Crystal  System  Functional  Remark  Result
O(2×1)/Mo(110) with threefold-hollow adsorption at θ_O = 0.5  Cl atom (bonded to 3 Mo of the surface) of reacted SiHCl3 (split into Cl2HSi (on O) and Cl (on Mo)), coverage 0.89 × 10¹⁴ cm⁻²  RPBE ΔSCF on r²SCAN+rVV10 geometries  its lab check passed, but had no case like this; other products may be lower  core-level Cl 2p3/2 binding energy (from the Fermi level, calibrated to one measured line) 199.13 eV
silanol-terminated SiO2 (α-cristobalite, (101) face) with 4.9 single ≡Si–OH sites per nm²  Cl atom (in Cl4H2NSi2; bonded to Si; Cl-Si 2.05 Å) of the adsorbed product of the step O-Si(SiCl3)Cl2* + NH3 → O-Si(SiCl3)Cl(NH2)* + HCl (earlier: Si2Cl6 binds at O-H and loses Cl as HCl; SiCl3 = trichlorosilyl), coverage 0.61 × 10¹⁴ cm⁻²  HSE06 ΔSCF on r²SCAN+rVV10 geometries  its lab check passed, but had no case like this; the product may have lower forms  core-level Cl 2p3/2 binding energy (from the vacuum level of the adsorbate-free surface, calibrated to one measured line) 205.72 eV
hydroxylated (-111) surface of monoclinic HfO2 with 2.3 terminal and 2.3 bridging OH groups per nm²  Cl atom (bonded to Si, and to Hf of the surface; one of 3 alike) of intact adsorbed Si2Cl6, coverage 0.76 × 10¹⁴ cm⁻²  r²SCAN ΔSCF on r²SCAN+rVV10 geometries  its lab check passed, but had no case like this; partly dissociated, with a bond stretched by over 18%; at best metastable, as a reacted form is lower  core-level Cl 2p3/2 binding energy (from the vacuum level of the adsorbate-free surface, calibrated to one measured line) 203.58 eV
Ru(0001) surface with a 1/4 ML p(2×2) oxygen adlayer in hcp hollow sites  Cl atom (bonded to Si; one of 3 alike) of intact adsorbed Si2Cl6, coverage 0.99 × 10¹⁴ cm⁻²  RPBE ΔSCF on r²SCAN+rVV10 geometries  its lab check passed, but had no case like this; at best metastable, as a reacted form is lower  core-level Cl 2p3/2 binding energy (from the Fermi level, calibrated to one measured line) 199.14 eV
bare NiSi(010), in the setting Pnma, whose b is the shortest axis  Cl atom (bonded to W) of intact adsorbed WOCl4, coverage 0.89 per nm²  r²SCAN ΔSCF on r²SCAN+rVV10 geometries  its lab check passed, but had no case like this; the thin slab distorts; the surface is metastable, as it has a lower form; at best metastable, as a reacted form is lower; a charge-transfer final state, so the main line may lie higher  core-level Cl 2p3/2 binding energy (from the Fermi level, calibrated to one measured line) 197.89 eV
H–Si(100)(2×1) with one Si–H bond per dimer atom  Cl atom (in Cl3In; bonded to In; one of 2 alike) of reacted InCl3 (inserted into a surface Si-Si bond), coverage 0.85 × 10¹⁴ cm⁻²  PBEsol ΔSCF on r²SCAN+rVV10 geometries  its lab check passed, but had no case like this; other products may be lower  core-level Cl 2p3/2 binding energy (from the vacuum level of the adsorbate-free surface, calibrated to one measured line) 202.73 eV
bare Cu(111)  Cl atom (in Cl2HSi; bonded to Si; one of 2 alike) of reacted SiHCl3 (split into Cl2HSi (on Cu) and Cl (on Cu)), coverage 1.14 per nm²  PBEsol ΔSCF on r²SCAN+rVV10 geometries  its lab check passed, but had no case like this; other products may be lower  core-level Cl 2p3/2 binding energy (from the Fermi level, calibrated to one measured line) 198.94 eV
β-Si3N4 (0001) with surface densities of 6.0 nm⁻² for NH2 and 6.0 nm⁻² for NH  Cl atom (in Cl2Si; bonded to Si; accepting 2 H bonds from N; one of 2 alike) of the adsorbed product of the step N-H* + N-SiCl3* → (N)2SiCl2* + HCl (earlier: SiCl4 binds at N-H and loses Cl as HCl), coverage 0.67 × 10¹⁴ cm⁻²  r²SCAN ΔSCF on r²SCAN+rVV10 geometries  its lab check passed, but had no case like this; the product may have lower forms  core-level Cl 2p3/2 binding energy (from the vacuum level of the adsorbate-free surface, calibrated to one measured line) 203.57 eV
clean Ir(111)  Cl atom (in Cl3Ge; bonded to Ge, and to Ir of the surface; one of 2 alike) of reacted GeCl4 (split into Cl3Ge (on Ir) and Cl (on Ir)), coverage 0.98 × 10¹⁴ cm⁻²  PBEsol ΔSCF on r²SCAN+rVV10 geometries  its lab check passed, but had no case like this; other products may be lower  core-level Cl 2p3/2 binding energy (from the Fermi level, calibrated to one measured line) 198.60 eV
F-terminated amorphous Al2O3 (7.2 F nm⁻²)  Cl atom (bonded to Al; one of 2 alike) of intact adsorbed AlCl3, coverage 0.90 × 10¹⁴ cm⁻²  PBEsol ΔSCF on r²SCAN+rVV10 geometries  its lab check passed, but had no case like this; one small patch, and a learned potential made the glass; the surface is metastable, as it has a lower form; a bond of the surface opens  core-level Cl 2p3/2 binding energy (from the vacuum level of the adsorbate-free surface, calibrated to one measured line) 205.14 eV
bare Ge(100) slab with p(2×2) dimer buckling  Cl atom (in CH3AlCl; bonded to Al) of reacted AlMe2Cl (split into CH3AlCl (on Ge) and CH3 (on Ge)), coverage 0.78 × 10¹⁴ cm⁻²  PBEsol ΔSCF on r²SCAN+rVV10 geometries  its lab check passed, but had no case like this; other products may be lower  core-level Cl 2p3/2 binding energy (from the vacuum level of the adsorbate-free surface, calibrated to one measured line) 203.25 eV
clean (110)-oriented GaAs surface  Cl atom (bonded to Hf, and to Ga of the surface; one of 2 alike) of intact adsorbed HfCl4, coverage 0.74 × 10¹⁴ cm⁻²  r²SCAN ΔSCF on r²SCAN+rVV10 geometries  its lab check passed, but had no case like this  core-level Cl 2p3/2 binding energy (from the vacuum level of the adsorbate-free surface, calibrated to one measured line) 204.00 eV
bare RuAl(110)  Cl atom (bonded to W, and to Ru of the surface; one of 2 alike) of intact adsorbed WCl6, coverage 1.00 per nm²  PBEsol ΔSCF on r²SCAN+rVV10 geometries  its lab check passed, but had no case like this; at best metastable, as a reacted form is lower  core-level Cl 2p3/2 binding energy (from the Fermi level, calibrated to one measured line) 198.89 eV